First-principles data

Calculations on Li5Cu2Si2 (space group P-3m1) with r2SCAN yield a net magnetic moment μ of 0.00 Bohr magnetons per atom.

Calculations on Mg(ClO2)2 (space group Ccce) with r2SCAN+rVV10 yield a net magnetic moment μ of 0.00 Bohr magnetons per atom.

With r2SCAN+rVV10, we obtain for V2O5 (space group P4/n) a net magnetic moment μ of 0.00 Bohr magnetons per atom.

Calculations on La2Bi3Te3I9 (space group P31m) with HSE06+D3 yield a net magnetic moment μ of 0.00 Bohr magnetons per atom.

With r2SCAN+rVV10, we obtain for TlSn2I5 (space group I4/mcm) a net magnetic moment μ of 0.00 Bohr magnetons per atom.

Calculations on HgICl (space group Cm) with rev-vdW-DF2 yield a net magnetic moment μ of 0.00 Bohr magnetons per atom.

With r2SCAN+rVV10, we obtain for Rb3As (space group P6_3/mmc) a net magnetic moment μ of 0.00 Bohr magnetons per atom.

Calculations on Y2NiCoO6 (space group R-3) with r2SCAN+U yield a net magnetic moment μ of 0.30 Bohr magnetons per atom.